DFT results

- Si-Si bond oxidation by H2O2 in water (silicon cluster model Si(SiH3)2(OH)-SiH3), 2 further explicit waters, etchant at 1 mol/L, multistep oxidation: ωB97M-V/C-PCM//B3LYP-D4 (remark: this method missed its lab check) Gibbs energy barrier at 25 °C (largest rise from the reactants or any minimum reached first) 113.4 kJ/mol, log10 of the Eyring rate per bond in s⁻¹ (25 °C, 1 mol/L of etchant) -7.1
- single Cu adatom on clean Si(100)-p(2×2) with buckled dimers: r²SCAN+rVV10 (remark: this method missed its lab check on barriers; the adatom is metastable, as it's lower once it enters or rearranges the surface; it may sink or react before it hops) hopping diffusion barrier in the easiest direction 0.592 eV
- surface step CH2CHCO* + O* → CHCHCO* + OH* on the (111) face of rhodium: RPBE//rev-vdW-DF2 (remark: not checked against measurements) reaction energy (each species adsorbed separately) 0.40 eV
- gas-phase reaction W(OiPr)6 → WH(OiPr)5 + Me2CO: transition-state theory on PBE0-D3(BJ) (remark: not checked against measurements) log10 of the high-pressure rate constant in s⁻¹ (200 °C) -10.1, log10 of the high-pressure rate constant in s⁻¹ (300 °C) -5.9, log10 of the high-pressure rate constant in s⁻¹ (400 °C) -2.9
- amorphous HfO2 with 6.7 OH per nm², reaction O-H* + MoCl5 → O-MoCl4* + HCl at a full inhibitor layer of aniline (bound by aniline + OH* → C6H6N* + H2O; 4.2 per nm²), less one molecule per cell,, 1.19 nm² cell: optB88-vdW//r²SCAN+rVV10 (remark: not checked against measurements; one patch of a glass that a learned potential made) transition-state energy (relative to the separated reactants) -0.79 eV, activation barrier (from the adsorbed state) 0.79 eV, shift of the transition-state energy by the inhibitor (inhibited less uninhibited surface, each at its best site) 1.09 eV
- low quartz (silicon dioxide), C_Si–C_Si center, charge +1, spin 1/2, about C1 symmetry, nucleus: Si with 4 O at 1.61 Å, 4.11 Å from the atom with the most spin: DD-PBE0 on HSE06 geometries (remark: the isotropic part lacks core polarization) isotropic ²⁹Si hyperfine coupling a -1.69 MHz, axial ²⁹Si hyperfine coupling b (A∥ = a + 2b) -0.42 MHz
- an isolated pair of neutral V and Sr atoms, lowest electronic state found, relative to the separate atoms: scalar-relativistic LDA (remark: not checked against measurements) interaction energy (1.2 Å apart) 49.17 eV, interaction energy (1.3 Å apart) 31.46 eV, interaction energy (1.4 Å apart) 19.95 eV, interaction energy (1.5 Å apart) 12.44 eV, interaction energy (1.6 Å apart) 7.606 eV, interaction energy (1.8 Å apart) 2.404 eV
- gas-phase dissociative ionization e⁻ + LaHEt2 → LaEt2 + H⁺ + 2 e⁻: r²SCAN-D4//ωB97X-D3(BJ) (remark: not checked against measurements) thermochemical threshold energy at 0 K 16.51 eV